Computed values

PBEsol predicts that cubic calcium bromide fluoride (space group F-43m) has a V/N of 22 Å³ per atom.